amorphous Ga-Zn oxide (Ga:Zn = 1:1), O atom (bonded to 1 Ga and 3 Zn at 1.85 to 2.43 Å), defect-free, quenched sample 1 | DFT-r2SCAN (remark: such values missed their lab check; a learned potential made the glass) | quadrupole coupling C_Q of ¹⁷O: 4.02 MHz | field-gradient asymmetry η: 0.60
amorphous In-Ga-Zn-O (In:Ga:Zn = 2:1:1), O atom (bonded to 2 In and 1 Ga; 1.67 Å from the defect) at interstitial H (charge -1; as a hydroxyl; nearest metals Ga at 2.5 Å, Ga at 2.6 Å, In at 2.7 Å, In at 2.7 Å and In at 2.8 Å) | HSE06 on r²SCAN geometries (remark: such values missed their lab check; a learned potential made the glass; metals trap two of the electrons, and in HSE06 such forms are almost never as stable as charge +1; includes a lasting rearrangement of the glass) | quadrupole coupling C_Q of ¹⁷O: 4.61 MHz
a-InGaZnO4 (cooling rate 3 K/ps), O atom (bonded to 1 In, 1 Ga and 2 Zn; 3.74 Å from the defect) at interstitial H (charge +1; as a hydroxyl; nearest metals Zn at 2.5 Å, In at 2.6 Å, Ga at 2.9 Å, Zn at 2.9 Å and Zn at 3.1 Å) | LAK on r²SCAN geometries (remark: such values missed their lab check; a learned potential made the glass; includes a lasting rearrangement of the glass) | quadrupole coupling C_Q of ¹⁷O: -1.58 MHz
amorphous In-Ga-Zn-O (In:Ga:Zn = 1:1:4), O atom (bonded to 1 Ga and 3 Zn; 3.97 Å from the defect) at interstitial H (charge -1; as H on metal; nearest metals In at 1.8 Å, Ga at 2.4 Å, Zn at 2.6 Å, Zn at 2.7 Å and Ga at 3.3 Å) | HSE06 on r²SCAN geometries (remark: such values missed their lab check; a learned potential made the glass; usually not the lowest form at this charge) | quadrupole coupling C_Q of ¹⁷O: -2.54 MHz
gallium zinc oxide (amorphous, 5 Ga per 1 Zn), O atom (bonded to 1 Ga and 2 Zn; 3.29 Å from the defect) at an O vacancy holding one H (charge +1; as H on metal; the missing O was bonded to 2 Ga and 1 Zn; nearest metals Ga at 1.9 Å, Ga at 2.0 Å, Ga at 3.2 Å, Ga at 3.3 Å and Zn at 3.5 Å) | LAK on r²SCAN geometries (remark: such values missed their lab check; a learned potential made the glass; the sign means little, as η is near 1) | quadrupole coupling C_Q of ¹⁷O: -5.05 MHz
amorphous In-Zn oxide (In:Zn = 1:1), O atom (bonded to 3 In and 1 Zn at 1.97 to 2.30 Å), defect-free, quenched sample 4 | r²SCAN with semicore states (remark: such values missed their lab check; a learned potential made the glass; the sign means little, as η is near 1) | quadrupole coupling C_Q of ¹⁷O: -1.80 MHz
amorphous In-Ga-Zn oxide (In:Ga:Zn = 5:1:3), O atom (bonded to 2 In and 2 Zn; 3.42 Å from the defect) at an O vacancy (charge 0; the missing O was bonded to 2 In, 1 Ga and 1 Zn; nearest metals In at 1.6 Å, In at 2.0 Å, Zn at 2.5 Å, Ga at 2.8 Å and Zn at 3.6 Å) | HSE06 on r²SCAN geometries (remark: such values missed their lab check; a learned potential made the glass) | quadrupole coupling C_Q of ¹⁷O: -2.05 MHz
amorphous In-Ga-Zn oxide (In:Ga:Zn = 10:1:1), O atom (bonded to 3 In; 2.58 Å from the defect) at interstitial H (charge -1; as a hydroxyl; nearest metals In at 2.6 Å, In at 2.6 Å, In at 2.8 Å, In at 2.9 Å and In at 3.0 Å) | LAK on r²SCAN geometries (remark: such values missed their lab check; a learned potential made the glass; it may ionize in a larger cell; metals trap two of the electrons, and in HSE06 such forms are almost never as stable as charge +1; includes a lasting rearrangement of the glass; the sign means little, as η is near 1) | quadrupole coupling C_Q of ¹⁷O: -3.92 MHz